DFT results

Within HSE06, a slab cut parallel to the (010) plane of NiIrCr (thickness ≈ 8 Å, indices referred to the ordered cell, W substituted for the outermost Cr) is found to have a mean density of states in a window of roughly ±0.2 eV centred on E_F of 0.481 states/eV per atom.

An isolated sheet of diphosphorus trisulfide in Pmn2₁ (layer number N = 1) was studied in r2SCAN, where its ionisation energy equals 6.36 eV.